Compound; Case; Theory; Y 4d share of the extra electron's orbital in the relaxed anion [%]; Y 5s share of the extra electron's orbital in the relaxed anion [%]; H 1s share of the extra electron's orbital in the relaxed anion [%]; P 3p share of the extra electron's orbital in the relaxed anion [%]; Share of the extra electron's orbital in the relaxed anion that lies outside the free atoms' occupied shells [%]; Root-mean-square radius of the extra electron's orbital in the relaxed anion [Å]
gaseous YCl3(PH3); name: trichloro(phosphine)yttrium; ωB97M-V//ωB97X-D3(BJ); 36; 22; 9; 6; 23; 2.3